DFT results

With r²SCAN, we obtain for BaOSb₂Sr₃ (space group I4mm, tetragonal) a length of lattice vector a of 5.021 Å and a c-axis lattice parameter of 17.83 Å.